Computed values

formula & space group & system & functional & electron work function [eV] \\
\hline
Ta$_{4}$Pt$_{4}$In$_{3}$Ga & P$\bar{4}$3m & (110) surface plane & r2SCAN+rVV10 & 4.41 \\